{"compound": "Mo-Pt-Cu compound Mo₆PtCu", "space_group": "#200", "method": "DFT (PBEsol)", "mass density [g/cm³]": 11.70, "average nearest-neighbour interatomic distance [angstrom]": 2.497, "lattice parameter a [angstrom]": 4.911, "mean Cu-site bond distance (CN = 12) [angstrom]": 2.736}
{"compound": "Ca-Pd-Pt-Ga compound CaPdPtGa₂", "space_group": "#119", "method": "DFT (r2SCAN)", "mass density [g/cm³]": 8.587, "average nearest-neighbour interatomic distance [angstrom]": 2.649, "lattice parameter a [angstrom]": 4.192, "lattice parameter c [angstrom]": 10.59, "mean Pt-site bond distance (CN = 4) [angstrom]": 2.504}
{"compound": "CsGeBr₃", "space_group": "#62", "method": "hybrid DFT (HSE06)", "mass density [g/cm³]": 4.155, "average nearest-neighbour interatomic distance [angstrom]": 2.904, "lattice parameter a [angstrom]": 9.919, "lattice constant b [angstrom]": 4.302, "lattice parameter c [angstrom]": 16.68, "mean Ge-site bond distance (CN = 6) [angstrom]": 2.895}
{"compound": "Nb-Rh-Cu compound NbRh₂Cu", "space_group": "#123", "method": "DFT (r2SCAN)", "mass density [g/cm³]": 10.72, "average nearest-neighbour interatomic distance [angstrom]": 2.664, "lattice parameter a [angstrom]": 3.980, "lattice parameter c [angstrom]": 3.544, "mean Nb-site bond distance (CN = 12) [angstrom]": 2.714}
{"compound": "TlSiP", "space_group": "#160", "method": "DFT (r2SCAN)", "mass density [g/cm³]": 5.921, "average nearest-neighbour interatomic distance [angstrom]": 2.441, "lattice parameter a [angstrom]": 4.087, "lattice parameter c [angstrom]": 30.65, "mean Tl-site bond distance (CN = 4) [angstrom]": 2.583}
{"compound": "CdZr2N", "space_group": "R3m", "method": "DFT (r2SCAN)", "mass density [g/cm³]": 7.307, "average nearest-neighbour interatomic distance [angstrom]": 2.478, "lattice parameter a [angstrom]": 3.296, "lattice parameter c [angstrom]": 22.38, "mean Cd-site bond distance (CN = 12) [angstrom]": 3.223}
{"compound": "Nb-Ti-Ir compound Nb₂Ti₃Ir", "space_group": "#166", "method": "DFT (r2SCAN)", "mass density [g/cm³]": 8.556, "average nearest-neighbour interatomic distance [angstrom]": 2.705, "lattice parameter a [angstrom]": 5.351, "lattice parameter c [angstrom]": 12.25, "mean Nb-site bond distance (CN = 16) [angstrom]": 3.104}
{"compound": "Ga₄SiGeSe₂", "space_group": "#82", "method": "DFT (r2SCAN)", "mass density [g/cm³]": 4.760, "average nearest-neighbour interatomic distance [angstrom]": 2.434, "lattice parameter a [angstrom]": 5.703, "lattice parameter c [angstrom]": 11.53, "mean separation ⟨d⟩ between silicon and its 4 closest neighbors [angstrom]": 2.387, "mean separation ⟨d⟩ between germanium and its 4 closest neighbors [angstrom]": 2.416}